First-principles data

At the DD-RSH-CAM, as a correction to r2SCAN+rVV10 level, the (010) orthorhombic BeSiN$_2$ surface [Pna2$_1$, orthorhombic] shows an electron affinity by DD-RSH-CAM of 0.61 eV and an ionisation energy by DD-RSH-CAM at the most stable face of 8.11 eV.
According to DD-RSH-CAM, as a correction to r2SCAN+rVV10, the (001) surface of SnBrF [P4/nmm] (remark: the crystal distorts in a learned potential) has an electron affinity by DD-RSH-CAM of 4.20 eV and an ionisation energy by DD-RSH-CAM at the most stable face of 7.44 eV.
According to DD-RSH-CAM, as a correction to r2SCAN+rVV10, the (0001) ilmenite-type TlSbO$_3$ surface has an electron affinity by DD-RSH-CAM of 1.85 eV and an ionisation energy by DD-RSH-CAM at the most stable face of 5.83 eV.
According to DD-RSH-CAM, as a correction to r2SCAN, the (100) orthorhombic MgSiN$_2$ surface has an electron affinity by DD-RSH-CAM of 0.34 eV and an ionisation energy by DD-RSH-CAM at the most stable face of 6.80 eV.
At the DD-RSH-CAM, as a correction to r2SCAN+rVV10 level, the (010) MgAl$_2$GeN$_4$ surface [Pmn2$_1$, orthorhombic] (remark: about 0.4 eV less on a face of like energy) shows an electron affinity by DD-RSH-CAM of 1.13 eV and an ionisation energy by DD-RSH-CAM at the most stable face of 6.80 eV.
At the DD-RSH-CAM, as a correction to r2SCAN+rVV10 level, the (110) Ga$_2$SiTe surface [I-42d, tetragonal] shows an electron affinity by DD-RSH-CAM of 3.65 eV and an ionisation energy by DD-RSH-CAM at the most stable face of 5.04 eV.
At the DD-RSH-CAM, as a correction to r2SCAN level, the (010) wurtzite-derived MgGeN$_2$ surface shows an electron affinity by DD-RSH-CAM of 2.02 eV and an ionisation energy by DD-RSH-CAM at the most stable face of 6.91 eV.
At the DD-RSH-CAM, as a correction to r2SCAN+rVV10 level, the (001) tetragonal PbSnF$_4$ surface (remark: the crystal distorts in a learned potential) shows an electron affinity by DD-RSH-CAM of 1.55 eV and an ionisation energy by DD-RSH-CAM at the most stable face of 7.04 eV.
According to DD-RSH-CAM, as a correction to r2SCAN, the (100) Mg$_3$ZnO$_4$ surface [Pm-3m, cubic] (remark: from the mean of two faces 0.3 eV apart) has an electron affinity by DD-RSH-CAM of 0.34 eV and an ionisation energy by DD-RSH-CAM at the most stable face of 6.51 eV.
At the DD-RSH-CAM, as a correction to r2SCAN+rVV10 level, the (001) surface of CsHg2Br5 [P21/m] (remark: about 0.3 eV more on a face of like energy) shows an electron affinity by DD-RSH-CAM of 3.68 eV and an ionisation energy by DD-RSH-CAM at the most stable face of 7.86 eV.
According to DD-RSH-CAM, as a correction to r2SCAN, the (010) P$_2$Te$_2$O$_9$ surface [Cc, monoclinic] (remark: a learned potential puts a cut that couldn't be used 0.10 J/m² lower) has an electron affinity by DD-RSH-CAM of 3.43 eV and an ionisation energy by DD-RSH-CAM at the most stable face of 9.97 eV.
According to DD-RSH-CAM, as a correction to r2SCAN+rVV10, the (11-20) GaAlSb$_2$ surface [R3m, rhombohedral] has an electron affinity by DD-RSH-CAM of 3.82 eV and an ionisation energy by DD-RSH-CAM at the most stable face of 4.98 eV.